Calculated properties

Crystal  System  Method  Remark  Harmonic free energy of adsorption at 10 Pa (200 °C) [eV]  Harmonic free energy of adsorption at 10 Pa (300 °C) [eV]  Harmonic free energy of adsorption at 10 Pa (400 °C) [eV]
CH3CCH adsorbed on Al/Cu-terminated θ-CuAl2(101)  -  RPBE//rev-vdW-DF2  the same calculation in rev-vdW-DF2 missed its lab check on binding energies  0.09  0.35  0.61
Al(N(CH3)2)2(Me-amd) adsorbed on Al-terminated NiAl(100)  Me-amd: N,N'-dimethylacetamidinate  RPBE//rev-vdW-DF2  the same calculation in rev-vdW-DF2 missed its lab check on binding energies  0.32  0.71  1.10
Pt(111) with adsorbed SiF2  -  optB88-vdW//rev-vdW-DF2  the same calculation in rev-vdW-DF2 missed its lab check on binding energies  -1.96  -1.71  -1.45
CHCNH2 on η2-CuAl(001), Al/Cu termination, axes chosen so that b < c < a  -  rev-vdW-DF2  this method missed its lab check on binding energies  -1.23  -0.95  -0.67
SiBr3I adsorbed on the Si-terminated Mo5Si3(110) surface  -  optB88-vdW//rev-vdW-DF2  the same calculation in rev-vdW-DF2 missed its lab check on binding energies  0.47  0.74  1.00
Al(EtCp)I2 adsorbed on Al-terminated Ni2Al3(10-11)  -  RPBE//rev-vdW-DF2  the same calculation in rev-vdW-DF2 missed its lab check on binding energies; an adsorbate's ring lies on the surface, and has nearly left its metal; some starts fell apart, so it may be short-lived  0.16  0.45  0.75
CH3NH2 on Si/Ti-terminated Ti5Si3(0001)  -  rev-vdW-DF2  this method missed its lab check on binding energies; the program warned about an electronic state  -0.18  0.06  0.30
ZrF4 on the Al-terminated (110) surface of D0₂₃ ZrAl3  -  optB88-vdW//rev-vdW-DF2  the same calculation in rev-vdW-DF2 missed its lab check on binding energies  -0.89  -0.62  -0.35